An O atom (bonded to 1 Ga and 2 Zn; 3.71 Å from the defect) at interstitial H (charge -1; as H on metal; nearest metals Zn at 1.7 Å, Zn at 1.7 Å, Zn at 3.2 Å, Ga at 3.3 Å and Ga at 3.3 Å) in amorphous gallium zinc oxide with an atomic Ga:Zn ratio of 1:1 was studied in DFT-r2SCAN (remark: such values missed their lab check; a learned potential made the glass; usually not the lowest form at this charge), where its ¹⁷O QCC (C_Q) equals 5.70 MHz and its asymmetry parameter of the nuclear quadrupole interaction equals 0.57.